At the PBEsol level, Hf<sub>2</sub>N<sub>2</sub>O (space group I4/mmm) (remark: doubtful) shows a mean electron mass of 0.31 electron masses.